Calculated properties

Within HSE06, GeSeS in Pnna, No. 52 (carriers: holes) is found to have an average in-plane hole effective mass (HSE06) of 0.71 m₀.